Q: What does HSE06+BSE give for Sr2SH2 (space group P-3m1, trigonal) (+4.5% shear strain between [1-100] and [0001])?
A: The E_b^exc of the direct-exciton ground state is 0.672 eV, the spectral position of the lowest-energy bright exciton is 3.287 eV, the threshold energy for strong absorption (10 per micrometer) is 3.225 eV, the reflectivity R(λ = 589 nm) is 15.05 % and the index of refraction n for 589 nm light is 2.268.

Task: estimate the PBEsol result for CrB-type manganese monoboride (+3% biaxial strain in the (001) plane, other dimensions held).
Answer: average nearest-neighbor distance ⟨d_NN⟩ 1.994 Å, minimum first-shell distance around B 1.813 Å and distance from boron to the furthest atom in its first coordination sphere 1.813 Å

Task: estimate the PBEsol result for Sc2ZrNiCu2Al3 (space group Amm2, orthorhombic).
Answer: DOS within ~0.2 eV of E_F 0.562 states/eV per atom, Hill-averaged shear modulus G_H 56.68 GPa, Hill-averaged Young's modulus 146.7 GPa, Hill-averaged Poisson ratio 0.294, longitudinal sound speed in the polycrystalline material 6.123 km/s and v_t (polycrystal) 3.308 km/s

Q: What does r2SCAN give for nickel trialuminide (NiAl3) (space group Pmmm, orthorhombic) (+0.8% biaxial strain in the (001) plane)?
A: The V/N is 13.8 Å³/atom.